{"compound": "beta-Ga2O3", "space_group": "C2/m", "system": "Be on Ga's site next to Zr on Ga's site, charge 0, on the Ga site with 4 O at 1.84 to 1.87 Å and the Ga site with 6 O at 1.94 to 2.08 Å", "method": "r2SCAN meta-GGA", "net atomic charge from Bader analysis for one Ga atom 4.3 Å from the center of the defect [e]": 2.00, "net atomic charge from Bader analysis for one Ga atom 4.7 Å from the center of the defect [e]": 1.99}